{"compound": "monoclinic ZnWO4", "system": "Cu_W defect, site fraction 1/4", "method": "r²SCANh", "theoretical maximum gap around the Fermi energy [eV]": 1.774, "theoretical electronic gap between occupied and empty levels [eV]": 1.063, "total spin magnetic moment of the cell [μB]": 3, "maximum site-projected spin moment [μB]": 0.971}
{"compound": "zircon-type ScVO4(110) surface", "space_group": "I4_1/amd, #141", "system": "7.2-Å-thick slab", "method": "HSE06", "mean nearest-neighbour distance [Å]": 1.765, "slab thickness between the outermost nuclei [Å]": 6.683, "min. internuclear distance [Å]": 1.690}
{"compound": "LiAgAl2S4", "space_group": "I-4, #82", "system": "Sb_S defect, site fraction 1/16", "method": "PBEsol", "remark": "doubtful", "total spin magnetic moment of the cell [μB]": 0.333, "maximum site-projected spin moment [μB]": 0.084}
{"compound": "Ni2Si", "space_group": "Fm-3m, #225", "method": "r²SCAN", "a [Å]": 5.264, "mass density [g/cm^3]": 6.626, "mean nearest-neighbour distance [Å]": 2.279, "min. internuclear distance [Å]": 2.279, "measured": "Ni2Si (Pnma): density = 7.4 g/cm³ (300 K)"}
{"compound": "La2PdCuGe2", "space_group": "P-6m2, #187", "method": "r²SCAN", "theoretical bandgap energy [eV]": 0.00}
{"compound": "Ba4Au3(10-11) surface", "space_group": "R-3m, #166", "system": "9.4-Å-thick slab", "method": "SCAN+rVV10", "remark": "doubtful: it includes the strain energy of another functional's geometry", "surface energy γ [J m-2]": 0.57}
{"compound": "Zn3Mo2O9", "space_group": "P21/m", "system": "Bi substituting for Zn (site 2 of 3), 1 in 6", "method": "SOGGA11-X", "remark": "doubtful: differences from other cells or methods may come from unequal k-meshes, smearings or other settings", "maximum site-projected spin moment [μB]": 0.442}
{"compound": "AlB2-type ZrB2", "system": "Sb_Zr defect, site fraction 1/8", "method": "PBEsol", "density of electronic states g(E) within roughly 0.4 eV on either side of the Fermi level [states/eV per atom]": 0.162}
{"compound": "SrCF(010) surface", "space_group": "C2/m, #12", "system": "8.1-Å-thick slab", "method": "HSE06", "VBM depth below vacuum [eV]": 5.48}
{"compound": "Nb8Au", "space_group": "I4/mmm", "system": "(100) surface, 14.5 Å film", "method": "r²SCAN", "mean nearest-neighbour distance [Å]": 2.786, "slab thickness between the outermost nuclei [Å]": 13.04, "min. internuclear distance [Å]": 2.628}
{"compound": "Pt6PdSn", "space_group": "P4/mmm, #123", "system": "V_Sn^× defect, 32 atoms per supercell, pure elements as reference", "method": "HSE06", "remark": "doubtful: it includes the strain energy of another functional's geometry", "E_f [eV]": 2.94}
{"compound": "ordered GaTa0.25Nb0.75O4", "space_group": "C2, #5", "method": "PBEsol", "excess enthalpy over a mechanical mixture of P2/c GaTaO4 and P2/c GaNbO4 [meV/atom]": -0.159}
{"compound": "NaGeSb", "space_group": "P6_3mc, #186", "system": "Si_Sb defect, site fraction 1/8", "method": "HSE06", "remark": "doubtful: it includes the strain energy of another functional's geometry", "substitutional energy [eV]": 0.94}
{"compound": "LaC8(10-10) surface", "space_group": "P6/mmm, #191", "system": "8.6-Å-thick slab", "method": "HSEsol", "work function φ [eV]": 1.57}
{"compound": "MoP2", "space_group": "Cmc21", "system": "Zr substituting for Mo, 1 in 12", "method": "TM", "density of electronic states g(E) within roughly 0.4 eV on either side of the Fermi level [states/eV per atom]": 0.223}
{"compound": "Ti2NiAl", "space_group": "I4/mmm, #139", "method": "optPBE-vdW", "density of electronic states g(E) within roughly 0.4 eV on either side of the Fermi level [states/eV per atom]": 1.088}